| Formula | Symmetry | System | Functional | Remark | Highest zone-center phonon [cm-1] |
|---|---|---|---|---|---|
| CaRh3Sn2 | P6/mmm | - | PET-MAD-S 1.6 (machine-learned potential) | without LO-TO splitting | 252 |
| AgCuAlInSe$_4$ | I$\bar{4}$ | - | PBEsol | without LO-TO splitting | 356 |
| WMo$_4$Al$_3$ | I4/mcm | - | PET-MAD-S 1.6 (machine-learned potential) | without LO-TO splitting | 541 |
| TaNb$_2$VN$_4$ | Pmm2 | (001) biaxial strain, ε = +1% | r2SCAN | without LO-TO splitting | 644 |
| Ga$_5$ScN$_6$ | Pmm2 | - | PBEsol | without LO-TO splitting | 693 |
| Gd$_3$In$_5$O$_{12}$ | Ia$\bar{3}$d | - | r2SCAN | without LO-TO splitting | 678 |
| USnO$_4$ | I4$_1$/amd | - | PBEsol | without LO-TO splitting | 665 |
| HfPtCuIn | F$\bar{4}$3m | - | PBEsol | without LO-TO splitting | 157 |
| Zr$_4$Cu$_4$Si$_3$Ge | Pm | - | PET-OMat-S (machine-learned potential) | without LO-TO splitting | 371 |
| PdAg2Te | Cmcm | - | MACE-MPA-0 (machine-learned potential) | without LO-TO splitting | 206 |
| Sr2ScTaO6 | P4/mmm | - | PBEsol | without LO-TO splitting | 801 |
| Li$_8$Zn | I4/mmm | - | PET-OMat-S (machine-learned potential) | without LO-TO splitting | 339 |